Calculated properties

1. TiPt2Se5Te (space group Cm): r2SCAN+D3(BJ) (remark: without LO-TO splitting) highest zone-center phonon 306 cm-1